Calculated properties

With DFT (r2SCAN), we obtain for the (100) surface of BaNiGa3 (space group I4mm) (6.6 Å film) a density of states N(E) averaged over approximately EF ± 0.2 eV of 0.686 states/eV per atom.